DFT results

formula & space group & system & functional & remark & result \\
\hline
4H-SiC & - & substitutional Cl impurity at the C site next to a substitutional vanadium impurity at the Si site, 4H polytype, charge +1, spin 3/2, on the quasi-cubic site of C and the quasi-cubic site of Si, about Cs symmetry, nucleus: Si with 4 C at 1.85 to 1.93 Å, 2.7 Å from the atom with the most spin, mean of 2 alike & r2SCAN on HSE06 geometries & - & spin-up minus spin-down electron count in the atom's Voronoi cell 0.019 electrons \\
cubic InP & #216 & substitutional Ga impurity at the P site (GaP), charge 0, spin 1, about C3v symmetry, nucleus: In with 1 Ga at 2.54 Å and 3 P at 2.57 Å, 2.54 Å from the atom with the most spin & DD-PBE0 on HSE06 geometries & the ground state is unsure & spin-up minus spin-down electron count in the atom's Voronoi cell 0.003 electrons \\
m-HfO$_2$ & - & Ag interstitial ($\mathrm{Ag_{i}}$), charge +2, spin 1/2, about Ci symmetry, nucleus: Hf with 7 O at 2.02 to 2.31 Å, 3.31 Å from the atom with the most spin, mean of 2 alike & r2SCAN on HSE06 geometries & - & spin-up minus spin-down electron count in the atom's Voronoi cell -0.001 electrons \\
zinc blende GaP & #216 & substitutional Hf impurity at the Ga site (HfGa), charge -1, spin 1, about C3v symmetry, nucleus: P with 4 Ga at 2.35 to 2.36 Å, 5.98 Å from the atom with the most spin, mean of 6 alike & r2SCAN on HSE06 geometries & - & spin-up minus spin-down electron count in the atom's Voronoi cell 0.011 electrons \\
HfZrO$_4$ & #7 & Al–Ti complex (AlZr–TiHf), polar orthorhombic phase, Hf and Zr in alternate (001) planes, charge 0, spin 1/2, about C1 symmetry, nucleus: Ti with 7 O at 1.89 to 2.60 Å, part of the defect, 3.21 Å from the atom with the most spin & PBEsol on HSE06 geometries & a lower, rearranged state exists & spin-up minus spin-down electron count in the atom's Voronoi cell -0.003 electrons \\
alpha-Al2O3 & R-3c & C on O's site next to Zn on Al's site, charge 0, spin 1/2, about C1 symmetry, nucleus: C with 1 O at 1.57 Å and 3 Al at 1.94 to 2.04 Å, part of the defect and with the most spin & r2SCAN on HSE06 geometries & this charge is never the stable one & spin-up minus spin-down electron count in the atom's Voronoi cell 0.676 electrons \\
cubic In$_2$O$_3$ & - & Hf–O complex ($\mathrm{Hf_{In}}$–$\mathrm{O_{i}}$), charge 0, spin 1/2, on the In site with 6 O at a mean 2.19 Å, about C1 symmetry, nucleus: Hf with 7 O at 2.01 to 2.21 Å, part of the defect, 2.01 Å from the atom with the most spin & PBEsol on HSE06 geometries & this charge is never the stable one & spin-up minus spin-down electron count in the atom's Voronoi cell -0.014 electrons \\
Ge-I & - & Fe substitutional (FeGe), at the measured lattice, charge -2, spin 2, about D2d symmetry, nucleus: Ge with 1 Fe at 2.40 Å and 3 Ge at 2.44 to 2.45 Å, 2.4 Å from the atom with the most spin, mean of 4 alike & DD-PBE0 on HSE06 geometries & - & spin-up minus spin-down electron count in the atom's Voronoi cell 0.030 electrons \\
β-Si$_3$N$_4$ & #176 & substitutional vanadium impurity at the Si site, charge -1, spin 1, about Cs symmetry, nucleus: Si with 4 N at 1.67 to 1.75 Å, 2.96 Å from the atom with the most spin, mean of 2 alike & r2SCAN on HSE06 geometries & - & spin-up minus spin-down electron count in the atom's Voronoi cell 0.010 electrons \\
wurtzite AlN & #186 & Y–N complex ($\mathrm{Y_{Al}}$–$\mathrm{N_{i}}$), charge +1, spin 1, about C1 symmetry, nucleus: Y with 6 N at 2.14 to 2.64 Å, part of the defect, 2.31 Å from the atom with the most spin & HSE06 hybrid DFT & - & spin-up minus spin-down electron count in the atom's Voronoi cell 0.047 electrons; integrated s spin density inside the atomic PAW sphere -0.002 electrons; p-orbital spin population in the atom's PAW sphere 0.017 electrons; d-projected spin magnetization within the atom's PAW sphere 0.046 electrons; f-orbital spin population in the atom's PAW sphere 0.012 electrons \\
zinc blende SiGe & #216 & P–O complex ($\mathrm{P_{Ge}}$–$\mathrm{O_{i}}$), an ordered alloy, charge 0, spin 1/2, about Cs symmetry, nucleus: Si with 4 Ge at 2.40 to 2.41 Å, 5.94 Å from the atom with the most spin, mean of 2 alike & DD-PBE0 on HSE06 geometries & this charge is never the stable one; probably depends on the cell's size; sensitive to the k-mesh & spin-up minus spin-down electron count in the atom's Voronoi cell 0.015 electrons \\
hexagonal La$_2$O$_3$ & #164 & Ge–O complex ($\mathrm{Ge_{La}}$–$\mathrm{O_{i}}$), charge 0, spin 1/2, about C1 symmetry, nucleus: La with 7 O at 2.37 to 2.67 Å, 2.63 Å from the atom with the most spin & PBEsol on HSE06 geometries & this charge is never the stable one & spin-up minus spin-down electron count in the atom's Voronoi cell -0.001 electrons \\
zircon-type HfSiO$_4$ & - & Ti–vacancy complex (TiHf–VSi), charge -3, spin 1/2, about Cs symmetry, nucleus: Hf with 8 O at 1.97 to 2.40 Å, 2.12 Å from the atom with the most spin & r2SCAN on HSE06 geometries & - & spin-up minus spin-down electron count in the atom's Voronoi cell -0.007 electrons \\
beta-Ga$_2$O$_3$ & - & substitutional Te impurity at the O site (TeO), charge +1, spin 1/2, on the O site with 3 Ga at a mean 1.91 Å, about Cs symmetry, nucleus: Te with 4 Ga at 2.51 to 3.11 Å and 2 O at 2.74 Å, part of the defect and with the most spin & PBEsol on HSE06 geometries & this charge is never the stable one & spin-up minus spin-down electron count in the atom's Voronoi cell 0.481 electrons \\
cubic GaAs & - & O–Se complex (OAs–SeAs), charge +1, spin 1/2, about Cs symmetry, nucleus: Ga with 4 As at 2.44 to 2.46 Å, 4.09 Å from the atom with the most spin, mean of 2 alike & r2SCAN on HSE06 geometries & this charge is never the stable one & spin-up minus spin-down electron count in the atom's Voronoi cell 0.025 electrons \\
diamond (C) & - & In substitutional (InC), charge 0, spin 1/2, about C3v symmetry, nucleus: C with 3 C at 1.49 Å and 1 In at 1.95 Å, with the most spin & r2SCAN on HSE06 geometries & - & spin-up minus spin-down electron count in the atom's Voronoi cell 0.406 electrons \\
diamond cubic Si & #227 & Se–Zn complex (SeSi–ZnSi), charge +1, spin 1/2, about Cs symmetry, nucleus: Si with 4 Si at 2.35 to 2.36 Å, 3.8 Å from the atom with the most spin, mean of 2 alike, the higher in isotropic coupling's size of 2 such & HSE06 hybrid DFT & probably depends on the cell's size & spin-up minus spin-down electron count in the atom's Voronoi cell 0.019 electrons; integrated s spin density inside the atomic PAW sphere 0.001 electrons; p-orbital spin population in the atom's PAW sphere 0.009 electrons \\
rutile SnO$_2$ & - & Sb–Zn complex (SbSn–ZnSn), charge 0, spin 1/2, about Cs symmetry, nucleus: Sn with 6 O at 1.99 to 2.16 Å, 2.16 Å from the atom with the most spin & r2SCAN on HSE06 geometries & - & spin-up minus spin-down electron count in the atom's Voronoi cell -0.007 electrons \\
quartz (SiO$_2$) & #154 & P–Zr complex (PSi–ZrSi), charge 0, spin 1/2, about C1 symmetry, nucleus: P with 4 O at 1.58 to 1.73 Å, part of the defect and with the most spin & PBEsol on HSE06 geometries & this charge is never the stable one & spin-up minus spin-down electron count in the atom's Voronoi cell 0.524 electrons \\